First-principles data

compound	symmetry	lab value	method	ρ_calc [g cm⁻³]	avg. NN distance rNN [Å]	lattice parameter a [Å]	c [Å]	average nearest-neighbor distance at the 14-coordinate La site [Å]
LaHg2	P6/mmm	a = 4.95, c = 3.63 Å (C32)	DFT-PBEsol	11.84	3.063	5.030	3.458	3.391